Simulation summary

| Crystal | Theory | Remark | Formation energy (against Ru(s), CH4(g), H2O(g) and H2(g)) [eV] |
|---|---|---|---|
| Ru(CH3C(CH)C(CH2)CH3)(CO)3 on Ru(10-11) | r²SCAN+rVV10//rev-vdW-DF2 | the same calculation in rev-vdW-DF2 missed its lab check; some starts fell apart, so it may be short-lived | 7.77 |